DFT results

Calculations on Zn$_2$InCrS$_5$ (P6$_3$/mmc, No. 194) with r2SCAN+rVV10 yield an energy of formation of -0.8 eV/atom.
Calculations on YIn$_2$N$_3$ (P-3m1, No. 164) with r2SCAN+rVV10 yield an energy of formation of -0.7 eV/atom.
Calculations on BaCaSi (P4/nmm) with r2SCAN+rVV10 yield an energy of formation of -0.5 eV/atom.
Calculations on Mo$_3$Ag$_2$Si$_5$ (P4/nmm, No. 129) with r2SCAN yield an energy of formation of -0.3 eV/atom.
Calculations on SnMoN$_2$ (Pmn2$_1$, No. 31) with r2SCAN+rVV10 yield an energy of formation of -0.3 eV/atom.
With r2SCAN, we obtain for MoNi (P4/nmm, No. 129) an energy of formation of 0.1 eV/atom.
With r2SCAN, we obtain for CuSc2TaN4 (C2/m) an energy of formation of -1.3 eV/atom.
Calculations on MnFe$_6$Ni (P-6m2, No. 187) with r2SCAN yield an energy of formation of 0.1 eV/atom.
Calculations on Zn$_2$HfGeO$_6$ (P2$_1$/c, No. 14) with HSE06 yield an energy of formation of -2.2 eV/atom.
With r2SCAN, we obtain for La$_2$NbO$_4$ (R-3m, No. 166) an energy of formation of -3.1 eV/atom.
With r2SCAN, we obtain for VOsSi (Pnma, No. 62) an energy of formation of -0.5 eV/atom.
With r2SCAN+rVV10, we obtain for Zn$_2$S$_3$ (Pmn2$_1$, No. 31) an energy of formation of -0.7 eV/atom.